DFT results

compound  space group  functional  remark  result
CsLi2TeI  I4mm  PET-OMAD-S (machine-learned potential)  -  elastic constant C44 7.14 GPa; Poisson's ratio (Voigt–Reuss–Hill average) 0.248; speed of sound (longitudinal, polycrystalline) 2.504 km s⁻¹; transverse elastic wave velocity in the polycrystal 1.449 km s⁻¹; Debye temperature from elastic constants 150.4 K
ZrTi2Ag  P4/mmm  PET-OMAD-S (machine-learned potential)  -  elastic constant C44 61.56 GPa; Poisson's ratio (Voigt–Reuss–Hill average) 0.356; speed of sound (longitudinal, polycrystalline) 4.562 km s⁻¹; transverse elastic wave velocity in the polycrystal 2.154 km s⁻¹; Debye temperature from elastic constants 275.3 K
NiAu2Zn  P4mm, tetragonal  PET-OMat-S (machine-learned potential)  -  elastic constant C44 47.20 GPa; Poisson's ratio (Voigt–Reuss–Hill average) 0.418; speed of sound (longitudinal, polycrystalline) 3.410 km s⁻¹; transverse elastic wave velocity in the polycrystal 1.282 km s⁻¹; Debye temperature from elastic constants 175.3 K
ScHf2B6  P6/mmm, hexagonal  PET-OMAD-S (machine-learned potential)  -  elastic constant C44 206.4 GPa; Poisson's ratio (Voigt–Reuss–Hill average) 0.135; speed of sound (longitudinal, polycrystalline) 7.400 km s⁻¹; transverse elastic wave velocity in the polycrystal 4.806 km s⁻¹; Debye temperature from elastic constants 734.5 K
BaSr2Cd  I4/mmm  PET-OMat-S (machine-learned potential)  -  elastic constant C44 9.66 GPa; Poisson's ratio (Voigt–Reuss–Hill average) 0.230; speed of sound (longitudinal, polycrystalline) 2.576 km s⁻¹; transverse elastic wave velocity in the polycrystal 1.525 km s⁻¹; Debye temperature from elastic constants 139.1 K
MgAl2Se4  P-42m, tetragonal  PET-OMAD-S (machine-learned potential)  -  elastic constant C44 21.79 GPa; Poisson's ratio (Voigt–Reuss–Hill average) 0.293; speed of sound (longitudinal, polycrystalline) 4.191 km s⁻¹; transverse elastic wave velocity in the polycrystal 2.266 km s⁻¹; Debye temperature from elastic constants 258.3 K
CaNi2Sn2O7  I4/mmm, tetragonal  rigid-ion Morse (force field)  not the ground state  elastic constant C44 72.41 GPa; Poisson's ratio (Voigt–Reuss–Hill average) 0.285; speed of sound (longitudinal, polycrystalline) 6.681 km s⁻¹; transverse elastic wave velocity in the polycrystal 3.662 km s⁻¹; Debye temperature from elastic constants 533.7 K
ordered InP0.875As0.125  P3m1, trigonal  PET-OMat-S (machine-learned potential)  -  elastic constant C44 26.00 GPa; Poisson's ratio (Voigt–Reuss–Hill average) 0.270; Vickers hardness H_V from an empirical formula 4.582 GPa; speed of sound (longitudinal, polycrystalline) 4.537 km s⁻¹; transverse elastic wave velocity in the polycrystal 2.546 km s⁻¹; Debye temperature from elastic constants 281.8 K
TaPtGa  P6_3/mmc, hexagonal  PET-OMat-S (machine-learned potential)  -  elastic constant C44 47.00 GPa; Poisson's ratio (Voigt–Reuss–Hill average) 0.353; speed of sound (longitudinal, polycrystalline) 4.236 km s⁻¹; transverse elastic wave velocity in the polycrystal 2.019 km s⁻¹; Debye temperature from elastic constants 268.3 K
RhCuAs  F-43m  vdW-DF3-opt1  -  elastic constant C44 37.03 GPa; Poisson's ratio (Voigt–Reuss–Hill average) 0.438; speed of sound (longitudinal, polycrystalline) 4.594 km s⁻¹; transverse elastic wave velocity in the polycrystal 1.525 km s⁻¹; Debye temperature from elastic constants 208.1 K
RbPtO6I  P312, trigonal  MACE-MPA-0 (machine-learned potential)  -  elastic constant C44 11.92 GPa; Poisson's ratio (Voigt–Reuss–Hill average) 0.302; speed of sound (longitudinal, polycrystalline) 3.647 km s⁻¹; transverse elastic wave velocity in the polycrystal 1.944 km s⁻¹; Debye temperature from elastic constants 250.2 K
TaMoCN  R3m  PET-OMAD-S (machine-learned potential)  -  elastic constant C44 111.2 GPa; Poisson's ratio (Voigt–Reuss–Hill average) 0.322
Ni2CuAl  I4/mmm, tetragonal  PET-OMat-S (machine-learned potential)  -  elastic constant C44 117.5 GPa; Poisson's ratio (Voigt–Reuss–Hill average) 0.304; speed of sound (longitudinal, polycrystalline) 5.983 km s⁻¹; transverse elastic wave velocity in the polycrystal 3.174 km s⁻¹; Debye temperature from elastic constants 467.4 K
ZrNbMoP3  R3, rhombohedral  PET-MAD-S 1.6 (machine-learned potential)  -  elastic constant C44 165.3 GPa; Poisson's ratio (Voigt–Reuss–Hill average) 0.209; speed of sound (longitudinal, polycrystalline) 6.923 km s⁻¹; transverse elastic wave velocity in the polycrystal 4.197 km s⁻¹; Debye temperature from elastic constants 546.6 K
Cd2GeSiP4  I-4  PET-MAD-S 1.6 (machine-learned potential)  -  elastic constant C44 50.11 GPa; Poisson's ratio (Voigt–Reuss–Hill average) 0.283; speed of sound (longitudinal, polycrystalline) 5.358 km s⁻¹; transverse elastic wave velocity in the polycrystal 2.945 km s⁻¹; Debye temperature from elastic constants 349.6 K
Zr3Ta2AlC2  P3m1, trigonal  SevenNet-0 (machine-learned potential)  -  elastic constant C44 40.80 GPa; Poisson's ratio (Voigt–Reuss–Hill average) 0.338; speed of sound (longitudinal, polycrystalline) 4.814 km s⁻¹; transverse elastic wave velocity in the polycrystal 2.380 km s⁻¹; Debye temperature from elastic constants 309.2 K
TiV2MoO6  R3, rhombohedral  PET-OMat-S (machine-learned potential)  -  elastic constant C44 78.53 GPa; Poisson's ratio (Voigt–Reuss–Hill average) 0.327; speed of sound (longitudinal, polycrystalline) 7.274 km s⁻¹; transverse elastic wave velocity in the polycrystal 3.687 km s⁻¹; Debye temperature from elastic constants 548.2 K
Pd2Au2Zn  I4/mmm, tetragonal  PET-OMAD-S (machine-learned potential)  -  elastic constant C44 68.22 GPa; Poisson's ratio (Voigt–Reuss–Hill average) 0.379; speed of sound (longitudinal, polycrystalline) 3.910 km s⁻¹; transverse elastic wave velocity in the polycrystal 1.728 km s⁻¹; Debye temperature from elastic constants 234.7 K
RhPt2Zn  P4/mmm, tetragonal  PET-MAD-S 1.6 (machine-learned potential)  -  elastic constant C44 100.8 GPa; Poisson's ratio (Voigt–Reuss–Hill average) 0.339; speed of sound (longitudinal, polycrystalline) 4.426 km s⁻¹; transverse elastic wave velocity in the polycrystal 2.184 km s⁻¹; Debye temperature from elastic constants 300.1 K
CsAuS2  P4/mbm  PET-MAD-S 1.6+D3(BJ) (machine-learned potential)  -  elastic constant C44 14.64 GPa; Poisson's ratio (Voigt–Reuss–Hill average) 0.288; speed of sound (longitudinal, polycrystalline) 2.966 km s⁻¹; transverse elastic wave velocity in the polycrystal 1.618 km s⁻¹; Debye temperature from elastic constants 175.5 K
Zr2PtNiGe2  R3m, rhombohedral  MACE-MPA-0 (machine-learned potential)  -  elastic constant C44 59.50 GPa; Poisson's ratio (Voigt–Reuss–Hill average) 0.331; speed of sound (longitudinal, polycrystalline) 5.285 km s⁻¹; transverse elastic wave velocity in the polycrystal 2.654 km s⁻¹; Debye temperature from elastic constants 334.9 K
CuAgBi  P63mc  PET-OMAD-S (machine-learned potential)  doubtful: it relaxed to a cell whose proportions differ from the given one's by over 8%  elastic constant C44 1.46 GPa; Poisson's ratio (Voigt–Reuss–Hill average) 0.460
ordered GaSb0.2As0.8  I-4, tetragonal  GFN1-xTB (tight binding)  -  elastic constant C44 34.77 GPa; Poisson's ratio (Voigt–Reuss–Hill average) 0.291; Vickers hardness H_V from an empirical formula 4.111 GPa; speed of sound (longitudinal, polycrystalline) 4.252 km s⁻¹; transverse elastic wave velocity in the polycrystal 2.307 km s⁻¹; Debye temperature from elastic constants 262.1 K
Mg2RuAl  P63/mmc  MACE-MPA-0 (machine-learned potential)  -  elastic constant C44 47.40 GPa; Poisson's ratio (Voigt–Reuss–Hill average) 0.263; speed of sound (longitudinal, polycrystalline) 6.035 km s⁻¹; transverse elastic wave velocity in the polycrystal 3.425 km s⁻¹; Debye temperature from elastic constants 432.7 K
PtRuAl2  Fm-3m  DFT-r2SCAN  -  elastic constant C44 126.3 GPa; Poisson's ratio (Voigt–Reuss–Hill average) 0.298; speed of sound (longitudinal, polycrystalline) 5.807 km s⁻¹; transverse elastic wave velocity in the polycrystal 3.113 km s⁻¹; Debye temperature from elastic constants 434.2 K
Al8P4As3Sb  P3m1, trigonal  GFN1-xTB (tight binding)  -  elastic constant C44 12.23 GPa; Poisson's ratio (Voigt–Reuss–Hill average) 0.379; Vickers hardness H_V from an empirical formula 2.749 GPa; speed of sound (longitudinal, polycrystalline) 5.347 km s⁻¹; transverse elastic wave velocity in the polycrystal 2.364 km s⁻¹; Debye temperature from elastic constants 284.1 K
HfZrSi2As2  P4mm  DFT-PBEsol  -  elastic constant C44 76.67 GPa; direction-averaged ω_p 4.981 eV; basal-plane Drude plasma energy ħω_p 5.833 eV; ω_p ∥ c 2.525 eV; bulk resistivity × MFP, directional mean 15.15 10⁻¹⁶ Ω m²; resistivity–mean free path product in the basal plane 11.22 10⁻¹⁶ Ω m²
LiSnNO  R3m  SevenNet-l3i5 (machine-learned potential)  -  elastic constant C44 24.91 GPa; Poisson's ratio (Voigt–Reuss–Hill average) 0.291; speed of sound (longitudinal, polycrystalline) 5.096 km s⁻¹; transverse elastic wave velocity in the polycrystal 2.766 km s⁻¹; Debye temperature from elastic constants 382.5 K
Ba4MgTe5  I4/mmm, tetragonal  PET-OMat-S (machine-learned potential)  -  elastic constant C44 12.57 GPa; Poisson's ratio (Voigt–Reuss–Hill average) 0.231; speed of sound (longitudinal, polycrystalline) 3.296 km s⁻¹; transverse elastic wave velocity in the polycrystal 1.948 km s⁻¹; Debye temperature from elastic constants 185.4 K
Ga2Al4P3As3  P3m1, trigonal  PET-MAD-S 1.6 (machine-learned potential)  -  elastic constant C44 35.96 GPa; Poisson's ratio (Voigt–Reuss–Hill average) 0.250; Vickers hardness H_V from an empirical formula 6.676 GPa; speed of sound (longitudinal, polycrystalline) 6.064 km s⁻¹; transverse elastic wave velocity in the polycrystal 3.500 km s⁻¹; Debye temperature from elastic constants 415.0 K
Hg2Mg3S4Se  R3m, rhombohedral  PET-OMat-S (machine-learned potential)  -  elastic constant C44 16.28 GPa; Poisson's ratio (Voigt–Reuss–Hill average) 0.346; speed of sound (longitudinal, polycrystalline) 4.059 km s⁻¹; transverse elastic wave velocity in the polycrystal 1.968 km s⁻¹; Debye temperature from elastic constants 224.2 K
KBrCl2  R-3m, rhombohedral  PET-MAD-S 1.6 (machine-learned potential)  -  elastic constant C44 6.93 GPa; Poisson's ratio (Voigt–Reuss–Hill average) 0.386; speed of sound (longitudinal, polycrystalline) 2.669 km s⁻¹; transverse elastic wave velocity in the polycrystal 1.149 km s⁻¹; Debye temperature from elastic constants 125.9 K